first transition state in the aqueous cleavage of the Si-F bond of Si(SiH3)3-F (a cluster model of silicon after a halogen's etch) by water (helped by NH3), 3 further explicit waters, etchant at 1 mol/L, associative path; at this point: Si-O forms and H transfer
functional: ωB97M-V/SMD//B3LYP-D4
Wiberg bond order between the central Si and the leaving F: 0.44
intrinsic atomic orbital partial charge on the central silicon atom: 0.56 e
net atomic charge of the leaving F from IAO population analysis: -0.67 e
Wiberg index of the developing Si···O bond: 0.30

first transition state in the aqueous cleavage of the Si-F bond of SiH(SiH3)2-F (a cluster model of silicon after a halogen's etch) by OH⁻, 3 further explicit waters, etchant at 1 mol/L, associative path; at this point: Si-O forms and 2 H transfers
functional: ωB97M-V/SMD//B3LYP-D4
Wiberg bond order between the central Si and the leaving F: 0.53
intrinsic atomic orbital partial charge on the central silicon atom: 0.72 e
net atomic charge of the leaving F from IAO population analysis: -0.63 e
Wiberg index of the developing Si···O bond: 0.14

first transition state in the aqueous cleavage of the Si-F bond of Si(OH)2F-F by water (helped by HF), 3 further explicit waters, etchant at 1 mol/L, associative path; at this point: Si-O forms and H transfer
functional: ωB97M-V/SMD//B3LYP-D4
Wiberg bond order between the central Si and the leaving F: 0.59
intrinsic atomic orbital partial charge on the central silicon atom: 2.03 e
net atomic charge of the leaving F from IAO population analysis: -0.61 e
Wiberg index of the developing Si···O bond: 0.14

second transition state in the aqueous cleavage of the Si-F bond of Si(OSiH3)3-F (a cluster model of fluorinated SiO2) by OH⁻, 3 further explicit waters, etchant at 1 mol/L, associative path; at this point: Si-F breaks
functional: ωB97M-V/SMD//B3LYP-D4
Wiberg bond order between the central Si and the leaving F: 0.24
intrinsic atomic orbital partial charge on the central silicon atom: 1.90 e
net atomic charge of the leaving F from IAO population analysis: -0.64 e

second transition state in the aqueous cleavage of the Si-F bond of Si(OSiH3)3-F (a cluster model of fluorinated SiO2) by water (helped by NH4⁺), 3 further explicit waters, etchant at 1 mol/L, associative path; at this point: H transfer
functional: ωB97M-V/SMD//B3LYP-D4
Wiberg bond order between the central Si and the leaving F: 0.47
intrinsic atomic orbital partial charge on the central silicon atom: 1.90 e
net atomic charge of the leaving F from IAO population analysis: -0.62 e

the first transition state in the aqueous cleavage of the Si-F bond of Si(OSiH3)3-F (a cluster model of fluorinated SiO2) by water, 3 further explicit waters, in pure water, associative path; at this point: Si-O forms
functional: ωB97M-V/SMD//B3LYP-D4
Wiberg bond order between the central Si and the leaving F: 0.56
intrinsic atomic orbital partial charge on the central silicon atom: 1.95 e
net atomic charge of the leaving F from IAO population analysis: -0.60 e
Wiberg index of the developing Si···O bond: 0.19

intermediate in the aqueous cleavage of the Si-F bond of SiH3-F by OH⁻, 3 further explicit waters, etchant at 1 mol/L, associative path; at this point: adduct
functional: ωB97M-V/SMD//B3LYP-D4
Wiberg bond order between the central Si and the leaving F: 0.41
intrinsic atomic orbital partial charge on the central silicon atom: 1.07 e
net atomic charge of the leaving F from IAO population analysis: -0.71 e
WBI(Si–O, new bond): 0.47

intermediate in the aqueous cleavage of the Si-F bond of Si(OSiH3)2(OH)-F (a cluster model of fluorinated SiO2) by OH⁻, 3 further explicit waters, etchant at 1 mol/L, associative path; at this point: adduct
functional: ωB97M-V/SMD//B3LYP-D4
Wiberg bond order between the central Si and the leaving F: 0.46
intrinsic atomic orbital partial charge on the central silicon atom: 1.90 e
net atomic charge of the leaving F from IAO population analysis: -0.65 e